DFT results

When tetragonal Ag2HgSiS4 (I-42m) is calculated with DFT-r2SCAN, the density is 5.31 g/cm³, the energy above competing phases is 11 meV/atom and the cohesive energy is 3.24 eV/atom.